* reaction (Cp)* → cyclo[CCHCHCHCH]* + H* on Si-terminated NiSi2(111) precovered with 7.8 O per nm², in-plane cell area 1.15 nm²: r2SCAN+rVV10//rev-vdW-DF2 (remark: the same calculation in rev-vdW-DF2 missed its lab check on clean surfaces' barriers; the surface itself rearranges; the layer rearranges into a lower form than its reference; the layer has a lower arrangement that the search missed; counts from the reactant's rearranged layer; the search may have missed a lower arrangement of the layer; may include a further rebuilding of the surface) activation barrier relative to the adsorbed reactant 1.74 eV
* reaction of the OH⁻ anion with Ga(OH)F(H<sub>2</sub>O)–NHGa(OH)<sub>2</sub>(H<sub>2</sub>O) (model compound for GaN) that cleaves the Ga–N linkage in water, microsolvated by 3 additional H2O, c(etchant) = 1 mol/L, bond hydrolysis: PBE0-D3(BJ)/SMD//B3LYP-D4 (remark: this method missed its lab check; includes the metal's uptake of water; the metal may hold too few waters; forms with a further bridge, which can be much lower, were left out) relative Gibbs energy of the pre-reactive complex (25 °C, separated reactants as zero) -48.0 kJ mol⁻¹, free energy barrier to Ga–N bond breaking measured from the isolated reactants at 25 °C 8.3 kJ mol⁻¹, ΔG<sub>PC</sub> relative to isolated reactants (T = 25 °C) -58.1 kJ mol⁻¹
* a free-standing (-111) film of 6 cation layers cut from monoclinic (P21/c) HfO2, bare, doped with 1 Be for Hf and 1 O vacancy per 44 Å² cell, dopants in the second cation layer: LDA on r2SCAN+rVV10 geometries (remark: not checked against measurements; includes a move of the O vacancy to the surface) solution energy per Be, taking up wurtzite BeO and giving off monoclinic HfO<sub>2</sub> 2.578 eV per Be, vacuum-level offset of the doped film minus that of the undoped film (dopant-side face relative to the opposite face) -0.28 eV
* trinickel silicide (Pm-3m), migration of the In interstitial: optB86b-vdW on r2SCAN geometries (remark: not checked against measurements; a lower, disordered structure isn't counted) barrier to long-range 3D migration 1.91 eV, formation energy of the highest transition state for In migration, referenced to bulk In 6.63 eV
* ZnF<sub>2</sub>(110) with a single ZnF<sub>2</sub> unit added, ligand transfer F* + SiCl2(CH3)2 → Cl* + SiFCl(CH3)2, which hands Cl to the added Zn atom (originally bonded to 5 F), surface area of 1.65 nm² per cell: transition-state theory on HSE06-D3(BJ)//r2SCAN+rVV10 (remark: r2SCAN+rVV10 missed its lab check on barriers; the products lie above the transition state) base-10 logarithm of the forward rate constant in s⁻¹ at 150 °C, with the adsorbed state as the initial state 8.7, base-10 logarithm of the forward rate constant in s⁻¹ at 250 °C, with the adsorbed state as the initial state 9.3, base-10 logarithm of the forward rate constant in s⁻¹ at 350 °C, with the adsorbed state as the initial state 9.6
* RuSi (Pm-3m), Cr migration by the vacancy mechanism, on Ru's site, paired with a vacancy of Ru: PBEsol on r2SCAN geometries (remark: the same calculation in r2SCAN missed its lab check; may not be converged with the cell's size; an upper bound; sensitive to the numerical settings) extrinsic diffusion activation energy (fixed vacancy concentration) 3.77 eV
* a shorted capacitor of wurtzite GaN (0001) between LaO-ended LaNiO3(001) electrodes, 8 cation planes thick, cubic perovskite LaNiO3 strained to fit the film, single domain: r2SCAN+rVV10 (remark: not checked against measurements; an electrode reconstructed; an interface reacted) normal component of the electric field within the film (negative if directed against the polarisation) -5.1 MV/cm
* interstitial Au in amorphous InGaZnO<sub>4</sub>, +1 charge state, Fermi level at the middle of the gap, averaged over supercells using the most stable site in each: r2SCAN+rVV10 on r2SCAN geometries (remark: not checked against measurements; a learned potential made the glass) incorporation energy with respect to bulk Au 0.23 eV, solution energy relative to a free Au atom -3.59 eV
* OH-terminated m-ZrO<sub>2</sub>(001) (7.5 bridging OH nm⁻²), O atom (in C7H12HfNO; bonded to H and Hf, and to Zr of the surface) of the adsorbed product of the step O-Hf(C5H5)(NMe2)2* + H2O → O-Hf(C5H5)(NMe2)(OH)* + HNMe2 (earlier: HfCp(NMe2)3 binds at O-H and loses NMe2 as HNMe2), adsorption density 0.93 nm⁻²: r2SCAN ΔSCF on r2SCAN+rVV10 geometries (remark: not checked against measurements; the product may have lower forms) O 1s BE shift from O with 2 bonded H neighbors in H<sub>2</sub>O vapor -3.09 eV, initial-state contribution to the O 1s core-level shift relative to O bonded to 2 H in gas-phase H<sub>2</sub>O 0.28 eV, O 1s BE shift due to final-state effects, referenced to O with 2 bonded H neighbors in H<sub>2</sub>O vapor -3.37 eV
* amorphous oxide of In and Ga in the atomic ratio 1:1, In atom (bonded to 5 O; to 6 O without the defect; 3.83 Å from the defect) at an O vacancy holding one H (charge -1; as H on metal; the missing O was bonded to 1 In and 2 Ga; nearest metals Ga at 1.7 Å, In at 2.0 Å, Ga at 3.0 Å, Ga at 3.5 Å and Ga at 3.5 Å): HSE06 on r2SCAN geometries (remark: such values missed their lab check, which had only other elements; a learned potential made the glass; it may ionize in a larger cell; metals trap two of the electrons, and in HSE06 such forms are almost never as stable as charge +1; includes a lasting rearrangement of the glass) C_Q(¹¹⁵In) 362 MHz
* bare Cu(111), band of the symmetric C-H stretch of CH3 bonded to Si (3 modes per cell) at the reacting site after the step SiMe3(NMe2) → SiMe3* + NMe2*, 0.9 nm² cell: rev-vdW-DF2 (remark: the product may have lower forms) average length of the stretching bonds 1.105 Å
* pristine InAs(110) surface, reaction Ti(NMe2)4 → Ti(NMe2)3* + NMe2* (dissociative adsorption), A = 1.57 nm² per surface cell: HSE06-D3(BJ)//r2SCAN+rVV10 (remark: r2SCAN+rVV10 missed its lab check on barriers; a higher saddle may lie on the way; the saddle covers only a later part of the step) activation barrier relative to the adsorbed state 0.45 eV, E<sub>TS</sub> relative to separated reactants -1.06 eV, overall energy barrier (largest rise from any state to a later one) 0.45 eV